Simulation summary

According to EAM (force field), AgCu2Pt (P-6m2) (remark: without LO-TO splitting) has a highest Γ-point phonon frequency of 219 cm^-1. According to DFT-LDA, ordered Ti0.5Zr0.5SnBi (P4mm) (remark: without LO-TO splitting) has a highest Γ-point phonon frequency of 223 cm^-1. At the GGA-PBEsol level, Sc2CS (R3m) (+2% biaxial strain parallel to (0001)) (remark: without LO-TO splitting) shows a highest Γ-point phonon frequency of 517 cm^-1. At the LC-ωPBE level, NbLaBa2O6 (C2/m) (-2% uniaxial strain parallel to [100]) (remark: without LO-TO splitting) shows a highest Γ-point phonon frequency of 811 cm^-1.